Simulation summary

full-Heusler HfMnRh2 by r²SCAN => CIE 1976 lightness 73, a* 5, b* value 1, CIELAB chroma C* 5
triclinic C13H12FNO4 (P-1) by HSE => theoretical electronic band gap 3.59 eV
hexagonal MoGaAl4 (P6_322) by r²SCAN => bulk elastic modulus 131 GPa
rhombohedral Mg3Sn(CO3)4 (R32) by r²SCAN => electron effective mass 3.20 m_e
hexagonal CeAuCd (P-62m) by r²SCAN => number of electrons in occupied 5d states per Ce atom 2.4, centre of gravity of the occupied Ce 5d states with respect to the Fermi energy -2.22 eV, number of electrons in occupied 4f states per Ce atom 1.2, centre of gravity of the occupied Ce 4f states with respect to the Fermi energy -0.34 eV, number of electrons in occupied 5d states per Au atom 9.6, centre of gravity of the occupied Au 5d states with respect to the Fermi energy -4.97 eV
rhombohedral Ag2CuBrCl3 (R-3m) by r2SCAN+U => Ag 4d partial density of states at the Fermi level per eV per Ag atom 0.62, Cu 3d partial density of states at the Fermi level per eV per Cu atom 0.91, Br 4p partial density of states at the Fermi level per eV per Br atom 0.89, Cl 3p partial density of states at the Fermi level per eV per Cl atom 0.54
monoclinic Ca3Ce2HfN6 (C2/m) by r²SCAN => formation energy -1.60 eV/atom
rhombohedral Na2LiLaBr6 (R3) by r2SCAN+rVV10 => average QTAIM charge of Na 0.87 e, average QTAIM charge of Li 0.92 e, average QTAIM charge of La 2.02 e, average QTAIM charge of Br -0.78 e
tetragonal Sc5Al3C4 (P4/mbm) by r²SCAN => R(450 nm) 43 %, R(550 nm) 44 %, R(633 nm) 43 %, R(650 nm) 43 %
trigonal CaRe3(OH)3S4·3H2O (P-3) by HSE => theoretical electronic band gap 3.46 eV
cubic Cs2CuScCl6 (Fm-3m) by r2SCAN+SOC => magnitude of the valence-band spin splitting 0.00 meV, VB spin-splitting coefficient α 0.00 eV Å, spin-orbit split-off energy of the conduction band 0.023 eV, spin splitting of the conduction band 0.00 meV, conduction-band spin-splitting coefficient α 0.00 eV Å
monoclinic Na2SrZrCl8 (P2/m) by r2SCAN+rVV10 => number of electrons in occupied 4d states per Zr atom 2.3, number of electrons in occupied 3p states per Cl atom 5.6, centre of gravity of the occupied Cl 3p states with respect to the top of the valence band -1.80 eV